Calculated properties

Within PBEsol ΔSCF on HSE06 geometries, an O atom (bonded to 2 Ga at 1.83 to 1.91 Å and 1 Zn at 2.08 Å; 1.0 Å into the amorphous InGaZnO4 from the interface) in a stack of non-crystalline Al₂O₃ layer over a non-crystalline InGaZnO₄ underlayer (remark: atoms' shifts narrowly missed their lab check; one small model of the interface) is found to have an oxygen 1s binding energy minus its average over the interior of the amorphous InGaZnO₄ layer of 0.39 eV, an initial-state component of the oxygen 1s chemical shift from the mean peak position inside the amorphous InGaZnO₄ of 0.04 eV and an O 1s final-state shift vs. the mean BE inside the a-InGaZnO₄ layer of 0.35 eV.
An O atom (of a hydroxyl; neighbours Ga at 1.91 Å (which has 5 O), In at 2.27 Å (6 O), In at 2.57 Å (6 O); H at 0.982 Å; 0.98 Å from the defect) at interstitial H (charge +1; as a hydroxyl; nearest metals Ga at 2.4 Å, In at 2.5 Å, In at 2.7 Å, In at 2.9 Å and In at 3.0 Å) in amorphous-phase InGaZnO₄ was studied in r²SCAN ΔSCF (remark: a learned potential made the glass; without the cell's charged background, about 0.2 eV higher per unit of positive charge), where its O 1s XPS binding energy shift vs. the mean over O atoms in the defect-free film equals 1.69 eV.
Within r²SCAN ΔSCF on HSE06+D3(BJ) geometries, an O atom (bonded to 5 Hf at 2.06 to 2.69 Å; 4.1 Å into the amorphous HfO2 from the interface) in a stack of amorphous HfO2 on monolayer WSe2 (remark: atoms' shifts narrowly missed their lab check; one small model of the interface) is found to have an oxygen 1s binding energy minus its average over the interior of the amorphous HfO₂ layer of 0.00 eV.
An O atom (bonded to 3 Al at 1.73 to 1.90 Å; 2.2 Å from the defect's centre; 2.0 Å into the amorphous Al2O3 from the interface) at interstitial H (charge -1; 2.0 Å into the amorphous Al2O3 from the interface) in a stack of non-crystalline ZrO₂ layer over a non-crystalline Al₂O₃ underlayer was studied in HSE06 ΔSCF (remark: atoms' shifts narrowly missed their lab check; one small model of the interface; includes a wider rearrangement of the stack; includes this model's interface dipole), where its ΔBE(O 1s) vs. the interior mean of defect-free amorphous ZrO₂ equals 0.46 eV.
An O atom (neighbours Ga at 1.81 Å (which has 4 O), Zn at 1.91 Å (4 O), In at 2.11 Å (6 O)) in amorphous oxide with a metal composition of In:Ga:Zn = 2:2:1 (defect-free quenched configuration #3) was studied in r²SCAN ΔSCF (remark: not checked against measurements; a learned potential made the glass), where its O 1s XPS binding energy shift vs. the mean over O atoms in the defect-free film equals -0.10 eV.
Within HSE06 ΔSCF on r²SCAN geometries, an O atom (neighbours Ga at 1.90 Å (which has 4 O), Zn at 1.98 Å (4 O), In at 2.13 Å (5 O); 1.72 Å from the defect) at an O vacancy (charge +2; the missing O was bonded to 3 In and 1 Ga; nearest metals Ga at 2.2 Å, In at 2.3 Å, In at 2.4 Å, In at 2.5 Å and Zn at 3.2 Å) in amorphous oxide with a metal composition of In:Ga:Zn = 3:1:2 (remark: not checked against measurements; a learned potential made the glass; without the cell's charged background, about 0.2 eV higher per unit of positive charge) is found to have an O 1s XPS binding energy shift vs. the mean over O atoms in the defect-free film of 1.04 eV.
Within PBEsol ΔSCF on r²SCAN geometries, an O atom (bonded to 1 B at 1.42 Å, 1 Ti at 2.06 Å and 1 Hf at 2.12 Å; bonded to the added B; 1.9 Å into the amorphous HfO2 from the electrode's outer plane) at interstitial B (2.4 Å into the amorphous HfO2 from the electrode's outer plane) in a stack of amorphous HfO₂ film with TiN(001) top and bottom electrodes and 5.2 × 10¹⁴ cm⁻² of extra oxygen (remark: atoms' shifts narrowly missed their lab check; one small model of the interface; the stack has a lower, rebuilt form; includes a wider rearrangement of the stack; the shift's zero is unsure by a few tenths of an eV) is found to have a ΔE_B(O 1s) relative to the mean E_B 3 to 5.5 Å from the metal in amorphous HfO₂ without the defect of 1.46 eV, an O 1s binding-energy shift excluding final-state screening, referenced to the average 3 to 5.5 Å from the metal in amorphous HfO₂ without the defect of 1.29 eV and a screening part of the O 1s XPS chemical shift, measured from the mean line position 3–5.5 Å away from the metal in amorphous HfO₂ with the defect absent of 0.17 eV.
An O atom (of a hydroxyl; neighbours Ga at 1.78 Å (which has 4 O); H at 0.978 Å; 0.98 Å from the defect) at interstitial H (charge -1; as a hydroxyl; nearest metals Ga at 2.4 Å, Ga at 2.7 Å, Ga at 2.8 Å, Ga at 2.9 Å and Ga at 3.1 Å) in amorphous-phase Ga₂O₃ was studied in HSE06 ΔSCF on r²SCAN geometries (remark: a learned potential made the glass; metals trap two of the electrons, and in HSE06 such forms are almost never as stable as charge +1; without the cell's charged background, about 0.2 eV higher per unit of positive charge), where its O 1s XPS binding energy shift vs. the mean over O atoms in the defect-free film equals -0.19 eV.
An added O atom (bonded to 1 Hf at 2.00 Å and 2 W at 2.03 to 2.09 Å; 1.5 Å into the monoclinic HfO2(010) from the electrode's outer plane) at interstitial O (1.5 Å into the monoclinic HfO2(010) from the electrode's outer plane) in a stack of W(110)/monoclinic HfO₂(010)/W(110) with an excess of 5.6 O atoms nm⁻² was studied in r²SCAN ΔSCF (remark: atoms' shifts narrowly missed their lab check; one small model of the interface; the shift's zero is unsure by a few tenths of an eV), where its O 1s binding energy shift referenced to the average in defect-free monoclinic HfO₂(010) at 3–5.5 Å from the metal equals -0.74 eV.
Within HSE06 ΔSCF on r²SCAN geometries, an O atom (neighbours Ga at 1.85 Å (which has 4 O), Ga at 1.90 Å (3 O), Ga at 1.90 Å (4 O); 2.47 Å from the defect) at an O vacancy holding one H (charge +1; as H on metal; the missing O was bonded to 3 Ga; nearest metals Ga at 1.8 Å, Ga at 2.0 Å, Ga at 2.3 Å, Ga at 3.3 Å and Zn at 3.4 Å) in amorphous Ga-Zn-O with Ga:Zn = 2:1 (remark: not checked against measurements; a learned potential made the glass; without the cell's charged background, about 0.2 eV higher per unit of positive charge) is found to have an O 1s XPS binding energy shift vs. the mean over O atoms in the defect-free film of 1.22 eV.
Within HSE06 ΔSCF on r²SCAN geometries, Ga on Zr's site in monoclinic ZrO2 [P21/c] (charge -1, atom: O with 3 Zr at 2.07 to 2.13 Å, 2.7 Å from the defect) (remark: such values missed their lab check) is found to have a ΔE_B(O 1s) relative to the same site in the perfect lattice of -0.79 eV and an O 1s core-level binding energy shift relative to the average over O sites in the perfect crystal of -0.54 eV.
Within r²SCAN ΔSCF, an O atom (bonded to 3 Hf at 2.08 to 2.53 Å and 1 Pt at 2.12 Å; 2.2 Å into the amorphous HfO2 from the electrode's outer plane) in a stack of HfO₂ (amorphous) between the (111) faces of two platinum electrodes (remark: atoms' shifts narrowly missed their lab check; one small model of the interface; the stack has a lower, rebuilt form; the shift's zero is unsure by a few tenths of an eV) is found to have an O 1s XPS chemical shift referenced to the average binding energy of amorphous HfO₂ sites 3 to 5.5 Å from the metal of -0.23 eV.
Within r²SCAN ΔSCF, a Si atom occupying an Al lattice site complexed with the Al vacancy (Si_Al–V_Al) in α-Al₂O₃ (charge -2, atom: O with 3 Al at 1.76 to 1.84 Å, 2.1 Å from the defect) (remark: such values missed their lab check) is found to have an O 1s core-level binding energy shift from the defect-free crystal of -1.68 eV, an initial-state component of the oxygen 1s XPS chemical shift, referenced to the defect-free host of -1.87 eV and a final-state contribution to the O 1s core-level shift relative to the perfect crystal of 0.19 eV.
Within LAK ΔSCF on r²SCAN geometries, a hydroxyl's O at interstitial H (charge -1; with two electrons trapped on metals) in amorphous In-Ga-Zn oxide (In:Ga:Zn = 1:4:1) (remark: a learned potential made the glass; without the cell's charged background, about 0.2 eV higher per unit of positive charge; some sites may ionize in a larger cell; some sites include a lasting rearrangement of the glass; most sites are probably less stable than at charge +1) is found to have an average O 1s binding energy shift of 8 sites with respect to the O average in the defect-free film of 1.06 eV, an O 1s binding energy minus its mean over O atoms in the defect-free film, lowest of 8 sites of 0.03 eV and a highest of 8 site-resolved oxygen 1s binding-energy shifts, with the oxygen mean in the defect-free film taken as zero of 1.50 eV.
An O atom (bonded to 3 Pt of the surface) of the adsorbed product of the step MoO2Cl2 → MoOCl2* + O* on bare Pt(111) surface (adsorbed at a surface density of 0.94 × 10¹⁴ per cm²) was studied in RPBE ΔSCF on r²SCAN+rVV10 geometries (remark: not checked against measurements; the program warned about the relaxation's electronic state; the product may have lower forms), where its BE(O 1s) + Φ(adsorbate-free surface) − BE(O 1s, O bonded to Mo in MoO₂Cl₂ gas) equals -2.68 eV.
Within HSE06 ΔSCF on r²SCAN+rVV10 geometries, an O atom (in CH2O2; bonded to C, and to Si of the surface) of reacted HCOOH (turned into C2H5O2 (with CH3 from the slab, on Si)) on amorphous SiO2 with 2.1 OSiMe3 and 2.1 OH per nm² (adsorbed at a surface density of 0.69 × 10¹⁴ per cm²) (remark: not checked against measurements; one small patch, and a learned potential made the glass; the surface is metastable, as it has a lower form; other products may be lower) is found to have an O 1s binding energy minus that of O bonded to C in gaseous HCOOH of -2.25 eV.